With DFT (PBEsol), we obtain for MgCu2-type HoAl2 (+2.4% uniaxial strain along [001]) (remark: not the ground state) a cell volume per atom of 19.8 Å³/atom.